First-principles data

Crystal & Case & Method & Remark & Result \\
\hline
amorphous InGaZnO$_4$ (a-InGaZnO$_4$) & Zn atom (with a share of the trapped electrons; neighbours O at 2.02, 2.04 and 2.08 Å; nearest metal In at 2.63 Å; 2.39 Å from the defect) at interstitial H (charge -1; as a hydroxyl; nearest metals Ga at 2.2 Å, Zn at 2.4 Å, Ga at 2.4 Å, In at 2.9 Å and Ga at 3.0 Å) & HSE06 on r²SCAN geometries & such values missed their lab check; a learned potential made the glass; metals trap two of the electrons, and in HSE06 such forms are almost never as stable as charge +1; includes a lasting rearrangement of the glass & ⁶⁷Zn NQCC (C_Q) 47.7 MHz; η (EFG) 0.10 \\
non-crystalline Ga-Zn oxide of metal composition Ga:Zn = 1:5 & Zn atom (bonded to 4 O at 1.94 to 2.15 Å), quenched structure 1, no defects & LAK on r²SCAN geometries & such values missed their lab check; a learned potential made the glass & ⁶⁷Zn NQCC (C_Q) 21.2 MHz \\
amorphous In-Zn oxide (In:Zn = 1:5) & Zn atom (bonded to 5 O; 3.85 Å from the defect) at an O vacancy (charge +2; the missing O was bonded to 3 In and 2 Zn; nearest metals In at 2.5 Å, In at 2.5 Å, Zn at 2.5 Å, In at 2.6 Å and Zn at 2.7 Å) & r2SCAN & such values missed their lab check; a learned potential made the glass & ⁶⁷Zn NQCC (C_Q) 28.1 MHz; η (EFG) 0.71 \\
amorphous phase of In-Ga-Zn-O with 1:1:4 cation stoichiometry & Zn atom (bonded to 5 O; 3.76 Å from the defect) at an O vacancy holding one H (charge +1; as H on metal; the missing O was bonded to 2 Ga and 1 Zn; nearest metals Zn at 1.9 Å, Ga at 1.9 Å, Ga at 1.9 Å, Ga at 3.2 Å and Ga at 3.4 Å) & HSE06 on r²SCAN geometries & such values missed their lab check; a learned potential made the glass & ⁶⁷Zn NQCC (C_Q) 15.2 MHz \\